Computed values

gallium-doped 4H-SiC (P6_3mc) containing 1.3×10²¹ cm⁻³ of substitutional Ga_Si (2.78% of that sublattice), periodic array of neutral dopants, site beside 4 C (hexagonal), at the undoped r2SCAN lattice, site symmetry 3m / DFT (r2SCAN) (remark: the same calculation in HSE06 missed its lab check; another form is close in energy, and other methods may prefer it) / spin-orbit correction to the optical mass of the rigid-band host at equal hole concentration: 0.0 %
bare W(110), HfCl4 adsorbed on a full inhibitor layer of butyltrihydroxysilane (bound by Si(nBu)(OH)3 → SiC4H11O3* + ½ H2; 5.4 per nm²), 1.48 nm² cell / transition-state theory on optB88-vdW//r2SCAN+rVV10 (remark: not checked against measurements; with estimated vibrations) / 150 °C rate constant for desorption as the intact molecule, as log10(k/s⁻¹): 11.4 / 250 °C rate constant for desorption as the intact molecule, as log10(k/s⁻¹): 12.4 / 350 °C rate constant for desorption as the intact molecule, as log10(k/s⁻¹): 13.0
amorphous mixed oxide of indium, gallium and zinc in the atomic proportions 2:2:1, O atom (bonded to 2 Ga and 1 Zn; 2.73 Å from the defect) at interstitial H (charge +1; as a hydroxyl; nearest metals In at 2.6 Å, Ga at 2.6 Å, In at 2.7 Å, Ga at 2.7 Å and Ga at 3.0 Å) / DFT (r2SCAN) (remark: such values missed their lab check; a learned potential made the glass) / ¹⁷O C_Q: 5.14 MHz / EFG asymmetry parameter η: 0.64
gas-phase reaction Ga(NMe2)(OiPr)2 → Ga(NMe2)(OiPr) + OiPr / PBE0-D3(BJ) / d(Ga-O) to the leaving ligand in the reactant: 1.778 Å / cumulative Wiberg-Mayer bond order of the leaving ligand to the remaining fragment: 0.81 / relaxed force constant of the dissociating bond: 353 N/m / Bader fragment charge of the leaving ligand before dissociation: -0.64 e / vertical electronic dissociation energy (unrelaxed fragments): 376 kJ/mol
SiH4 adsorbed on GaN(0001), with three F for every four top Ga atoms, coverage 0.95 per nm², intact / r2SCAN+rVV10 (remark: the slab has an unscreened polarization field; at best metastable, as a reacted form is lower in r2SCAN+rVV10; a bond of the surface opens) / net charge of the adsorbed species by Bader partitioning: 0.18 e / shift in the local vacuum level above the surface upon adsorption: -0.67 eV
Cu2O(100) model of Cu native oxide with 5.6 bridging OH nm⁻² compared with amorphous SiO2 with 4.1 OH nm⁻², initial uptake of MoCl5 after the inhibitor aniline (100 Pa; a layer with a one-molecule gap in each cell wherever it stays), precursor at 10 Pa / transition-state theory on optB88-vdW//r2SCAN+rVV10 (no better than guessing on published processes) (remark: r2SCAN+rVV10 missed its lab check on sticking probabilities; first steps on ideal surfaces, not a film's selectivity; one patch of a glass that a learned potential made; the slab has a lower form; this approach missed its lab check on selectivity; uptake on SiO2 may be too low; uptake on oxidised Cu is rough) / log10 of the uptake rate ratio, surface-oxidized Cu versus SiO2, 250 °C: -0.3 / log10 of the uptake rate ratio, surface-oxidized Cu versus SiO2, 550 °C: -0.7
amorphous In-Zn mixed oxide with a molar In-to-Zn ratio of 1:2, O atom (bonded to 5 Zn; 3.59 Å from the defect) at interstitial H (charge +1; as a hydroxyl; nearest metals Zn at 2.4 Å, Zn at 2.6 Å, Zn at 2.6 Å, Zn at 2.6 Å and Zn at 2.7 Å) / DFT (r2SCAN) (remark: such values missed their lab check; a learned potential made the glass; the structure isn't a minimum in HSE06) / ¹⁷O C_Q: 1.82 MHz / EFG asymmetry parameter η: 0.39
the gas-phase dissociative ionization e⁻ + InHMeCl → InHCl + CH3⁺ + 2 e⁻ / ωB97M-V//ωB97X-D3(BJ) (remark: not checked against measurements) / thermochemical onset at 0 K: 12.46 eV
R3m InGaZnO4 with 11.1% of the Zn atoms replaced by Si (1.4×10²¹ cm⁻³), crystal with Ga and Zn in separate layers, periodic array of neutral dopants, at the undoped r2SCAN lattice, no spin-orbit coupling / TASK on r2SCAN geometries (remark: not checked against measurements) / dopant scattering strength for electrons 1.51 eV from the band edge at scattering vector 0.73 Å⁻¹, as rms matrix element times cell volume: 16 eV Å³
the gas-phase dissociative electron attachment e⁻ + InMe2(nBu) → InMe(nBu) + CH3⁻ / ωB97M-V//ωB97X-D3(BJ) (remark: not checked against measurements) / thermochemical onset at 0 K: 2.70 eV
o-HfO2 (Pbcn), clamped to the polar phase's (001) plane at +1% biaxial strain, in its own lowest orientation / DFT (PBEsol) (remark: not checked against measurements) / min(a_pc, b_pc, c_pc): 5.068 Å / intermediate pseudocubic lattice parameter: 5.281 Å / longest pseudocubic lattice parameter: 5.571 Å
gaseous ZnCl(NEtMe), name: chloro(ethylmethylamido)zinc / ωB97M-V//ωB97X-D3(BJ) (remark: not checked against measurements) / vertical ionisation energy (VIE): 7.99 eV / adiabatic ionization energy: 7.78 eV / EA_adiab: 0.50 eV / vertical detachment energy (VDE) of the anion: 1.82 eV
B2 InPd, r2SCAN structure / LAK / average Fermi velocity: 12.2 ×10⁵ m/s
clean (111) surface of copper, RuO4 adsorbed on a full inhibitor layer of diethyl sulfide (bound by Et2S → C4H9S* + ½ H2; 2.7 per nm²), less one molecule per cell,, 1.48 nm² cell, gas at 10 Pa / transition-state theory on rev-vdW-DF2//r2SCAN+rVV10 (remark: not checked against measurements; with estimated vibrations) / base-10 logarithm of the equilibrium fractional coverage of the intact adsorbate at 250 °C, without reactions: 0.0
the aqueous equilibrium [Cu(C3H2O4)(H2O)3] ⇌ [Cu(C3H2O4)(OH)(H2O)2]⁻ + H⁺, ligand, in any protonation state: malonate / LC-ωPBE-D3(BJ)/SMD//B3LYP-D4 with no outer waters and a literature proton hydration energy (remark: the same calculation in ωB97M-V/SMD missed its lab check; the method's mean absolute error on like measurements is 4.1 log units) / pK_a at 25 °C: 9.8
the gas-phase dissociation 4-NCC6H4NH2⁻ → C7H5N2 (SMILES N#Cc1ccc([NH])cc1) + H⁻, parent molecule: 4-aminobenzonitrile / ωB97M-V//ωB97X-D3(BJ) (remark: not checked against measurements; more diffuse functions might bind the anion more; the ion is at best metastable; a dipole-bound anion wouldn't show in this basis) / energy change on dissociation at 0 K: 2.99 eV
silicon (space group Fd-3m, no. 227), F on an interstitial site at the Frank sessile partial dislocation of interstitial type, Burgers vector 1/3⟨111⟩, line along ⟨110⟩, fault plane (111), core structure: 5/7 ring, with every atom fourfold, one defect per 15.4 Å of line / DFT (r2SCAN) (remark: not checked against measurements) / ε(+1/-1) − E_VBM in the bulk: 0.56 eV
OH-terminated amorphous Al2O3 (7.2 OH nm⁻²), reaction O-H* + GaCl3 → O-GaCl2* + HCl, 1.11 nm² cell / r2SCAN+rVV10 (remark: one patch of a glass that a learned potential made; other bonds change too; the saddle covers only part of the step; the slab has a lower form) / d_TS(H–Cl) of the bond formed in the reaction: 1.85 Å / d_TS(Ga–O) of the bond formed in the reaction: 1.97 Å / d_TS(O–H) of the bond cleaved in the reaction: 1.03 Å / d_TS(Ga–Cl) of the bond cleaved in the reaction: 2.84 Å / lower limit of the transition-state imaginary frequency: 98 cm^-1
Fe (space group Im-3m), cleavage through a sheet of Ge on Fe sites in the (110) plane, 4.55 Ge per nm² or 1 per 4 primitive cells of the plane, neutral cell, cut between atomic planes 1.97 Å apart, with Ge in the crystal before cleaving / DFT (PBEsol) / Bader charge on Ge: -0.10 e / closest Ge-Fe contact: 2.415 Å / atomic magnetic moment of germanium: 0.10 Bohr magnetons / expansion perpendicular to the sheet: 0.06 Å
MoO2Cl2 on an initially clean, non-crystalline InGaZnO4 surface, coverage 0.86 per nm², intact / RPBE-D3//r2SCAN+rVV10 (remark: not checked against measurements; partly dissociated, with a bond stretched by over 18%; one small patch, and a learned potential made the glass; at best metastable, as a reacted form is lower in r2SCAN+rVV10) / adsorption energy (negative if bound): -2.13 eV
interstitial hydrogen near the HfO2/Si(001) heterointerface, 0.3 Å into the Si from interface 1, the upper (001) face of Si against HfO2, bonded to 1 O at charge +1, bonded to 2 Hf at charge -1 / hybrid DFT (HSE06) (remark: one site in one model; one charge is only metastable; a lower state of another sort isn't counted; its depth differs with its charge; this method missed its lab check) / energy of the +1/0 charge transition level above the valence-band maximum of silicon: 3.09 eV / E_c − E(+1/0), Si: -1.96 eV / (+1/0) charge transition level above the a-HfO2 VBM: 5.26 eV / energy from the +1/0 transition level up to the amorphous HfO2 CBM: 0.29 eV / energy of the 0/-1 charge transition level above the valence-band maximum of silicon: -0.23 eV / E_c − E(0/-1), Si: 1.35 eV
reaction Al(CH3CH(CH2)CH3)(CH3CH(CH3)O)* → Al(CH3CH(CH2)CH3)* + CH3CH(CH3)O* on Al-terminated Al3Ti(110) / RPBE//rev-vdW-DF2 (remark: this method puts whole depositions too far uphill) / reaction energy with each species adsorbed separately: 0.24 eV
RhAl (space group Pm-3m), free-standing 0.63 nm thick (110) film, 3 atomic layers, with 8 N atoms/nm² adsorbed in an ordered layer on the top face / PBEsol on rescaled r2SCAN geometries (remark: not checked against measurements) / E_ads per N atom (vs. ½ N2, negative = exothermic, ZPE excluded): 0.68 eV
the gas-phase dissociative electron attachment e⁻ + TaO2Cl → TaOCl + O⁻ / ωB97M-V//ωB97X-D3(BJ) (remark: not checked against measurements; a ground state's spin is unsure; spin-contaminated; lacks the spin-orbit correction) / thermochemical onset at 0 K: 5.39 eV